## Rh<sub>7</sub>Co in Fm-3m, no. 225, Fe substituting for Co, sublattice concentration 1/4
r2SCAN+rVV10 results
remark: not the ground state
average DOS within approximately ±0.4 eV of the Fermi level: 1.087 states/eV per atom
spin polarization near the Fermi level: -3.48 %
total spin moment per cell: 17.09 μB
maximum site-projected spin moment: 3.511 μB

## Hf4SiC2 in P21/m, Ge substituting for C, 1 in 8
r2SCAN+SOC results
average DOS within approximately ±0.4 eV of the Fermi level: 0.385 states/eV per atom

## SrLa<sub>2</sub>Ag in P4mm, no. 99, Na substituting for Sr, sublattice concentration 1/8
DFT-PBEsol results
average DOS within approximately ±0.4 eV of the Fermi level: 1.147 states/eV per atom

## B2 TiRu in Pm-3m
HSE12 results
average DOS within approximately ±0.4 eV of the Fermi level: 0.133 states/eV per atom